CaScAu$_{4}$Al$_{2}$ [R$\bar{3}$m], neutral gold vacancy (10-fold site), 32-atom supercell by DFT-HSE06 → density of states within about 0.4 eV of the Fermi level 0.338 states/eV per atom